Simulation summary

RPBE//rev-vdW-DF2 gives surface decomposition of CHCHCHCHCH* to CHCHCCHCH* + H* on the Al termination of θ-CuAl₂(001) an activation energy (Ea) relative to the adsorbed reactant state of 1.01 eV.

r2SCAN gives an O atom (bonded to 1 In and 3 Zn; 3.82 Å from the defect) at interstitial H (charge -1; as a hydroxyl; nearest metals Zn at 2.5 Å, Zn at 2.5 Å, Zn at 2.5 Å, Zn at 2.6 Å and Zn at 3.1 Å) in In-Ga-Zn oxide (amorphous, 1:1:4 metal atomic ratio) (remark: such values missed their lab check; a learned potential made the glass; metals trap two of the electrons, and in HSE06 such forms are almost never as stable as charge +1) an oxygen-17 quadrupolar coupling C_Q of 1.30 MHz and an EFG asymmetry parameter η of 0.78.

HSE06 predicts that the B–vacancy complex (B_Si–Va_N) in sinoite (disilicon dinitride oxide) (charge -1, spin 1/2, about C1 symmetry, nucleus: Si with 1 O at 1.64 Å and 3 N at 1.71 to 1.75 Å, 4.84 Å from the atom with the most spin) (remark: this charge is never the stable one; the isotropic part lacks core polarization) has a ²⁹Si isotropic hyperfine coupling constant of -25.4 MHz and a ²⁹Si anisotropic hyperfine parameter b (with A∥ = a + 2b) of -1.71 MHz.

r2SCAN + transition-state theory with r2SCAN vibrations gives Co vacancy in CoSi2 in Fm-3m (remark: this method missed its lab check on diffusion in compounds; the vibrations may not be converged with the k-points; an unusually small prefactor, for which the harmonic approximation is untested) a log₁₀ of the defect's own diffusivity (cm²/s, not multiplied by defect concentration) at 300 °C of -25.6.

PBEsol ΔSCF on r2SCAN+rVV10 geometries gives a surface Co atom (bonded to 9 Co, and to Mo of the adsorbate; 0.2 Å below the adsorbate-free surface's top heavy atom) beside the adsorbed product of the step MoOCl4 → MoOCl3* + Cl* on adsorbate-free Co (0001) facet (coverage 1.19 × 10¹⁴ cm⁻²) (remark: its lab check passed, but had no case like this; the product may have lower forms; about the mean of a spin-split line) a Co 2p3/2 relative binding energy (substrate line set to zero) of 0.14 eV.

r2SCAN predicts that a-In-Ga-O (In:Ga = 2:1) containing an H_i defect (charge -1, H bonded to an O whose In neighbours lie at 2.12 and 2.14 Å, next O at 1.66 Å from the H) (remark: a learned potential made the glass; this method's wavenumbers just missed their lab check) has a harmonic O-H stretching frequency of 3032 cm⁻¹, a d(O–H) of 1.000 Å and a net Bader charge of H of 0.63 e.

transition-state theory on rev-vdW-DF2//r2SCAN+rVV10 gives the reaction N-H* + MoCp2H2 → N-MoH2(C5H5)* + CpH (MoCp2H2 = bis(cyclopentadienyl)dihydridomolybdenum) on amorphous Si₃N₄ film surface with NH₂ and NH site densities of 4.3 and 4.3 nm⁻², respectively (at a gas pressure of 10 Pa, in a 1.16 nm² simulation cell) (remark: this method missed its lab check on sticking probabilities; its edge-sharing tetrahedra may be unusually reactive; one patch of a glass that a learned potential made; the slab has a lower form) a log10 of the site-normalised net rate (s⁻¹) at 150 °C, parallel reactions not considered of -17.1, a log10 of the site-normalised net rate (s⁻¹) at 250 °C, parallel reactions not considered of -14.1, a log10 of the site-normalised net rate (s⁻¹) at 350 °C, parallel reactions not considered of -12.1 and a log10 of the site-normalised net rate (s⁻¹) at 450 °C, parallel reactions not considered of -10.6.

transition-state theory on rev-vdW-DF2//r2SCAN+rVV10 predicts that the reaction O-H* + HfI4 → O-HfI3* + HI on Mo native oxide, modeled as a-MoO₃ with 4.1 OH/nm² (at a gas pressure of 10 Pa, in a 1.46 nm² simulation cell) (remark: this method missed its lab check on sticking probabilities; includes a rearrangement of the surface; one patch of a glass that a learned potential made) has an Arrhenius activation energy of the surface reaction starting from the adsorbed state at 250 °C of 0.48 eV and a base-10 logarithm of the unimolecular rate constant from the adsorbed state in s⁻¹ at 250 °C of 9.0.

r2SCAN+rVV10 gives O-substituted zinc blende Al₀.₈₃Sc₀.₁₇N, 6.25% on anion sites, with 2.08% of cation sites vacant to compensate (fully relaxed Al₃₉Sc₈N₄₅O₃ supercell, one special quasi-random structure) (remark: not checked against measurements) an a-axis lattice parameter of 4.446 Å.

ωB97M-V//ωB97X-D3(BJ) gives ion-pair dissociation of gaseous Ni(N₂) into Ni⁻ and N₂⁺ by electron impact (remark: not checked against measurements) a thermochemical threshold at 0 K of 15.12 eV.

r2SCAN gives an O atom (bonded to 2 In, 1 Ga and 1 Zn at 1.84 to 2.30 Å) in In-Ga-Zn oxide (amorphous, 2:1:2 metal atomic ratio) (sample 4, generated by quenching, no defect introduced) (remark: such values missed their lab check; a learned potential made the glass) an oxygen-17 quadrupolar coupling C_Q of -3.47 MHz and an EFG asymmetry parameter η of 0.79.

r2SCAN + Boltzmann transport with a constant mean free path gives AsPdSe in P2₁3, #198 (r2SCAN-relaxed structure) (remark: not checked against measurements) a relative resistivity change in a transverse magnetic field (orbital effect, averaged over three axes, B times mean free path of 100 T nm) of 1.6 %, a relative resistivity change in a transverse magnetic field (orbital effect, averaged over three axes, B times mean free path of 1000 T nm) of 44 %, a longitudinal orbital magnetoresistance Δρ/ρ at Bℓ = 100 T nm, averaged over three axes of 0.55 % and a longitudinal orbital magnetoresistance Δρ/ρ at Bℓ = 1000 T nm, averaged over three axes of 13 %.

HSE06 predicts that interstitial H near the SiO₂/Si₀.₅Ge₀.₅(001) interface, with the Si₀.₅Ge₀.₅ strained to Si (2.1 Å into the Si0.5Ge0.5 from interface 1, bonded to 2 Si at charge +1, bonded to 1 Si at charge -1, Fermi level at the VBM of Si0.5Ge0.5, against H2 molecules) (remark: one site in one model; not checked against measurements) has an E^f (q = +1) of 0.98 eV.

r2SCAN predicts that O on P's site next to Zn on Ga's site in zinc-blende GaP in F-43m (charge 0, C3v symmetry) has an average O–Ga bond length (3 bonds of the defect O, 64-site supercell, single k-point) of 2.020 Å and a net μ_spin of 0 μB.

HSE06 on r2SCAN geometries gives an O atom (bonded to 2 In and 1 Ga; to 3 In and 1 Ga without the defect; 2.97 Å from the defect) at interstitial H (charge -1; as a hydroxyl; nearest metals Ga at 2.4 Å, Zn at 2.5 Å, In at 2.5 Å, Zn at 3.0 Å and In at 3.0 Å) in low-density amorphous InGaZnO₄ (4.75 g/cm³) (remark: such values missed their lab check; a learned potential made the glass; it may ionize in a larger cell; metals trap two of the electrons, and in HSE06 such forms are almost never as stable as charge +1; the sign means little, as η is near 1) an oxygen-17 quadrupolar coupling C_Q of 5.32 MHz.

r2SCAN ΔSCF on HSE06 geometries predicts that a Si atom (bonded to 3 O at 1.62 to 1.66 Å and 1 Si at 2.53 Å; 1.3 Å from the defect's centre; 2.2 Å into the amorphous SiO2 from the interface) at an O vacancy (charge 0; 2.5 Å into the amorphous SiO2 from the interface) in a stack of SiO2 on Si(001) (model 2) (remark: atoms' shifts narrowly missed their lab check; one small model of the interface; the frozen core made Si's shifts 12% too large in test molecules; includes this model's interface dipole) has a ΔBE(Si 2p) vs. the interior mean of defect-free Si of 3.46 eV.

transition-state theory on rev-vdW-DF2//r2SCAN+rVV10 predicts that the reaction OH* + BuSH → SBu* + H2O (BuSH = butanethiol) on hydroxylated w-ZnO(0001) with 5.6 bridging OH nm⁻² (at a gas pressure of 10 Pa, in a 1.08 nm² simulation cell) (remark: this method missed its lab check on sticking probabilities; an upper limit; no saddle was found; the polar slab has an unscreened field; with estimated vibrations) has a log10 γ (γ = reaction probability per collision) at 250 °C of 0.0.

r2SCAN+rVV10 on r2SCAN geometries gives an interstitial Ru atom in a-SiO₂ with an OH:Si ratio of 1:6 (charge state +1, averaged over cells) (remark: not checked against measurements; the glass is a bond-switching model; an electronic state is unsure) an activation barrier for moving 10 Å from the ground-state site of 1.43 eV.

RPBE on rescaled rev-vdW-DF2 geometries gives F in place of one Si atom 4.5 Å below the Si-terminated hexagonal MoSi2(10-11) surface (F moves off-site on relaxation) (remark: the same calculation in rev-vdW-DF2 missed its lab check on pure metals) a substitutional formation energy E_f (μ_F from gaseous HF minus 1/2 H₂, μ_Si from bulk solid Si) of 3.65 eV.

r2SCAN ΔSCF on r2SCAN+rVV10 geometries gives a surface Ru atom (bonded to O and 9 Ru, and to Cl of the adsorbate; 1.1 Å below the adsorbate-free surface's top heavy atom; one of 2 alike) beside intact adsorbed BCl3 on Ru(0001) with one hcp-bound O atom per four top-layer Ru atoms (2×2 periodicity) (coverage 0.99 × 10¹⁴ cm⁻²) (remark: its lab check passed, but had no case like this; at best metastable, as a reacted form is lower) a Ru 3d5/2 core-level binding energy relative to EF (calibrated against one experimental peak) of 280.11 eV, a Ru 3d5/2 relative binding energy (substrate line set to zero) of 0.11 eV, an initial-state part of BE(Ru 3d5/2) − BE(substrate Ru 3d5/2) of 0.18 eV and a core-hole screening contribution to the Ru 3d5/2 BE shift relative to the substrate signal of -0.07 eV.

RPBE//rev-vdW-DF2 gives loss of one I atom from adsorbed CH₃I to the surface, forming CH₃* and I*, on Si-terminated WSi₂(112) in the tetragonal phase (remark: not checked against measurements) a reaction energy at infinite separation of the adsorbed species of -2.21 eV.

CCSD(T)//ωB97X-D3(BJ) gives the gas-phase dissociative electron attachment e⁻ + MoOCl(OH) → MoO(OH) + Cl⁻ (remark: not checked against measurements; some of this molecule's thresholds have a large triples correction) a thermochemical threshold at 0 K of 0.75 eV.

rev-vdW-DF2 predicts that HNEtMe adsorbed on bare Rh(111) (coverage 1.01 per nm², intact) has a d_min(N_ads-Rh_surf) of 2.18 Å.

LAK on r2SCAN geometries predicts that a Zn atom (bonded to 3 O; 3.04 Å from the defect) at an O vacancy holding one H (charge -1; as H on metal; the missing O was bonded to 1 In, 1 Ga and 1 Zn; nearest metals Ga at 1.8 Å, Zn at 2.1 Å, In at 2.7 Å, In at 3.0 Å and Zn at 3.0 Å) in In-Ga-Zn oxide (amorphous, 5:1:6 metal atomic ratio) (remark: such values missed their lab check; a learned potential made the glass; it may ionize in a larger cell; metals trap two of the electrons, and in HSE06 such forms are almost never as stable as charge +1; includes a lasting rearrangement of the glass) has an electric quadrupole interaction constant C_Q(⁶⁷Zn) of 33.7 MHz.